## In1 Sc1 Te2 (space group R-3m)
r²SCAN+rVV10 results
modulus of elasticity in shear: 24 GPa
Young's modulus: 60 GPa

## AuSn5As4 (space group I4/mmm)
r²SCAN results
mean atomic volume: 24 Å3/atom

## Ca1 Ge2 Ni2 (103) (space group I4/mmm), spin polarization neglected
r²SCAN+rVV10 results
vacuum work function: 4.0 eV

## BaZn2Sb2 (space group Pnma), (001) surface
GGA-PBEsol results
vacuum work function: 4.1 eV

## Al2 Se1 Si1 (space group I-42d)
r²SCAN+rVV10 results
lattice thermal conductivity along the a axis at 300 K from the Boltzmann transport equation with r2SCAN: 19.33 W/(m K)
r2SCAN lattice thermal conductivity κ_L in the b direction at 300 K from the phonon Boltzmann equation: 19.33 W/(m K)
κ_L along c at 300 K (r2SCAN-BTE): 18.15 W/(m K)
mean free path above which phonons carry half of the heat at 300 K (Boltzmann transport, r²SCAN): 127.0 nm
direction-averaged phonon thermal conductivity of the isotopically pure crystal at 300 K from the Boltzmann transport equation with r2SCAN: 19.80 W/(m K)
relative weight of four-phonon processes in the scattering of heat-conducting phonons at 300 K (r2SCAN Boltzmann transport): 8.0 %

## Co1 Fe4 Ge1 (110) (space group P4/mmm)
GGA-PBEsol results
vacuum work function: 4.8 eV

## Pb2OF2 (space group P42/nmc)
r²SCAN results
calculated Kane energy parameter of the lowest vertical band-to-band transition: 3.43 eV

## Th2Se3 (space group Pnma)
r²SCAN+rVV10 results
remark: the magnetic order is undecided
total magnetic moment per atom: 0.1 μB/atom

## Hf1 N1 Nb1 (space group P4/nmm)
r²SCAN results
bulk modulus B_0: 220 GPa

## In1 K2 Na1 Sb2 (space group Cmce)
HSE results
κ_L along a at 300 K (HSE06, BTE): 1.49 W/(m K)
bb component of the lattice thermal conductivity tensor at 300 K (BTE with HSE06 force constants): 0.68 W/(m K)
κ_L,c (300 K, BTE, HSE06): 1.44 W/(m K)
phonon mean free path at 50% cumulative lattice thermal conductivity at 300 K (BTE, HSE06): 21.0 nm
direction-averaged LTC in the isotopically pure limit at 300 K (phonon BTE at the HSE06 level): 1.20 W/(m K)
4-phonon scattering normalised by total scattering for heat-transporting modes at 300 K (phonon Boltzmann equation, HSE06 hybrid DFT): 8.3 %

## chalcopyrite ZnSiAs2, temperature: 600, bands: hse06, carriers: holes, doping: 19
AMSET without the carriers' screening of phonons (r²SCAN's bands fitted to HSE06's, without spin-orbit coupling) results
Seebeck coefficient calculated with AMSET at 600 K and a hole concentration of 10¹⁹ cm⁻³: 401 uV/K

## La1 Lu1 Pt1 (space group P4/nmm)
r²SCAN+D4 results
mean atomic volume: 26 Å3/atom